DFT-PBEsol predicts that a neutral O-site vacancy (VO) (next to 2 Ge and 1 Si) in GeSiO4 (#65) (biaxial ε_∥ = -1.5% on (001) ≡ {001}_tet, 24 atoms/cell) has a mean outward shift of the defect site's first shell of neighbours of -0.094 Å and a largest shift of a host atom of 0.177 Å. DFT-PBEsol predicts that a neutral Ge-on-Si antisite in SnGeSi2O8 (C2) (24-atom cell) has a mean outward shift of the defect site's first shell of neighbours of 0.121 Å and a largest shift of a host atom of 0.148 Å. DFT (LDA) predicts that a neutral Hf vacancy in Hf2Si (I4/mcm) (24-atom cell) has a mean outward shift of the defect site's first shell of neighbours of -0.002 Å and a largest shift of a host atom of 0.156 Å. DFT-PBEsol gives a neutral O vacancy (site 4 of 8) in HfZrTi2O8 (Pm) (24-atom cell) a mean outward shift of the defect site's first shell of neighbours of 0.040 Å and a largest shift of a host atom of 0.204 Å. PBE+D3(BJ) gives a neutral W-site vacancy (VW) (next to 1 S and 5 Se) in WSSe (#8) (calculated in a cell of 24 atoms) a mean outward shift of the defect site's first shell of neighbours of -0.026 Å and a largest shift of a host atom of 0.496 Å. DFT-PBE predicts that a neutral In-site vacancy (VIn) (next to 4 P) in In3P2As (#119) (calculated in a cell of 30 atoms) has a mean outward shift of the defect site's first shell of neighbours of -0.171 Å and a largest shift of a host atom of 0.172 Å. DFT (r2SCAN) gives a neutral Ba vacancy in Ba2CaMoO6 (I4/m) (30-atom cell) a mean outward shift of the defect site's first shell of neighbours of 0.100 Å and a largest shift of a host atom of 0.321 Å. DFT-PBE gives a neutral In-site vacancy (VIn) (site 3 of 3) in InAlN2 (indium aluminum nitride) (#8) (calculated in a cell of 36 atoms) a mean outward shift of the defect site's first shell of neighbours of 0.183 Å and a largest shift of a host atom of 0.227 Å. r²SCAN+D3(BJ) predicts that a neutral In-on-Zn antisite (InZn) in 3R-ZnIn2S4 (calculated in a cell of 28 atoms) has a mean outward shift of the defect site's first shell of neighbours of 0.103 Å and a largest shift of a host atom of 0.138 Å. PBE+D3(BJ) predicts that a neutral Te-site vacancy (VTe) (site 3 of 5) in BiSb3SeTe5 (#8) (calculated in a cell of 30 atoms) has a mean outward shift of the defect site's first shell of neighbours of -0.218 Å and a largest shift of a host atom of 0.246 Å. DFT-PBE gives a neutral Si-on-Ge antisite (SiGe) (site 1 of 5) in SiGe (#8) (calculated in a cell of 30 atoms) a mean outward shift of the defect site's first shell of neighbours of -0.044 Å and a largest shift of a host atom of 0.046 Å. DFT (r2SCAN) gives a neutral In-on-As antisite (InAs) (site 5 of 6) in In5AlAs6 (indium aluminum arsenide) (#1) (calculated in a cell of 24 atoms) a mean outward shift of the defect site's first shell of neighbours of 0.119 Å and a largest shift of a host atom of 0.245 Å. DFT (LDA) gives a neutral Sb-site vacancy (VSb) (next to 1 Al and 3 Ga) in GaAlSb2 (gallium aluminum antimonide) (#160) (calculated in a cell of 28 atoms) a mean outward shift of the defect site's first shell of neighbours of -0.409 Å and a largest shift of a host atom of 0.737 Å. DFT-PBEsol gives a neutral In-site vacancy (VIn) in Y3InN4 (yttrium indium nitride) (#65) (calculated in a cell of 32 atoms) a mean outward shift of the defect site's first shell of neighbours of 0.164 Å and a largest shift of a host atom of 0.181 Å. DFT (r2SCAN) predicts that a neutral N-site vacancy (VN) (site 1 of 6) in HfZrN2 (hafnium zirconium nitride) (#6) (calculated in a cell of 24 atoms) has a mean outward shift of the defect site's first shell of neighbours of 0.025 Å and a largest shift of a host atom of 0.035 Å. DFT (r2SCAN) gives a neutral O-site vacancy (VO) (site 2 of 4) in LiNiP2O7 (#5) (calculated in a cell of 33 atoms) a mean outward shift of the defect site's first shell of neighbours of 1.134 Å and a largest shift of a host atom of 1.187 Å. PBE+D3(BJ) gives a neutral S-on-Se antisite (SSe) in Hf2S3Se (#156) (calculated in a cell of 24 atoms) a mean outward shift of the defect site's first shell of neighbours of -0.022 Å and a largest shift of a host atom of 0.023 Å. PBE+D3(BJ) predicts that a neutral I-site vacancy (VI) (site 1 of 2) in β-BiI (calculated in a cell of 24 atoms) has a mean outward shift of the defect site's first shell of neighbours of -0.392 Å and a largest shift of a host atom of 0.487 Å. DFT-PBEsol gives a neutral As-on-In antisite (next to 2 As and 2 P) in In4PAs3 (Amm2) (32-atom cell) a mean outward shift of the defect site's first shell of neighbours of -0.018 Å and a largest shift of a host atom of 0.038 Å. rVV10 predicts that a neutral Ge-on-Te antisite (GeTe) in SnGe3TeSe3 (#6) (calculated in a cell of 32 atoms) has a mean outward shift of the defect site's first shell of neighbours of -0.083 Å and a largest shift of a host atom of 0.308 Å. rVV10 gives a neutral W-on-Te antisite in W2Se3Te (Cm) (24-atom cell) a mean outward shift of the defect site's first shell of neighbours of -0.209 Å and a largest shift of a host atom of 0.218 Å. DFT-PBEsol predicts that a neutral P-site vacancy (VP) (5-fold site) in CuP2 (copper phosphide) (#14) (calculated in a cell of 24 atoms) has a mean outward shift of the defect site's first shell of neighbours of -0.079 Å and a largest shift of a host atom of 1.110 Å. DFT-PBE gives a neutral Sb-site vacancy (VSb) in In2SbAs (#115) (biaxially strained by +2% in the (001) plane, cell of 32 atoms) a mean outward shift of the defect site's first shell of neighbours of -0.037 Å and a largest shift of a host atom of 0.657 Å. DFT-PBEsol gives a neutral In vacancy (site 2 of 3) in In3GaO6 (R3) (40-atom cell) a mean outward shift of the defect site's first shell of neighbours of 0.168 Å and a largest shift of a host atom of 0.345 Å.